Calculated properties

Compound  System  Functional  Remark  Result
gaseous AlC4H13N2 in the saturated vapor over solid Al2(C2H7N2)2(Me)4 (C2H7N2 has SMILES CN(C)[NH-])  molecular crystal, space group P-1, 1 formula unit per primitive cell, hypothetical packing copied from the Ga analogue  r2SCAN-D4//rev-vdW-DF2  the same calculation in rev-vdW-DF2 missed its lab check on differences between like compounds; melting and decomposition are ignored; this method overstates metal-organics' vapor pressures, on average over tenfold; a very soft mode may overstate the entropy and pressure  mole fraction (at the temperature where the vapor pressure is 1 Torr) 4.2e-11
bare Ru(0001) surface  bis(cyclopentadienyl)dimethylhafnium adsorbed, 1.01 nm² cell  transition-state theory on optB88-vdW//r2SCAN+rVV10  not checked against measurements  Arrhenius activation energy of molecular desorption (250 °C) 1.47 eV; log10 of the rate constant of molecular desorption in s⁻¹ (150 °C) 0.3; log10 of the rate constant of molecular desorption in s⁻¹ (250 °C) 3.7; log10 of the rate constant of molecular desorption in s⁻¹ (350 °C) 5.9; log10 of the rate constant of molecular desorption in s⁻¹ (450 °C) 7.5